Calculations on a shorted capacitor of wurtzite ZnO (0001) between N-ended HfN(111) electrodes (8 cation planes thick, rock-salt HfN strained to fit the film, abrupt single-domain model, at the interface that the polarization points toward) with r²SCAN+rVV10 (remark: not checked against measurements; an electrode reconstructed) yield a 2D density of Zn(film)···N(electrode) close contacts of 11.1 per nm², a shortest distance from a film zinc atom to an electrode nitrogen atom of 2.01 Å, an average Zn(film)–N(electrode) contact distance of 2.01 Å, a 2D density of Zn(film)···Hf(electrode) close contacts of 33.3 per nm², a shortest distance from a film zinc atom to an electrode hafnium atom of 3.47 Å and an average Zn(film)–Hf(electrode) contact distance of 3.48 Å.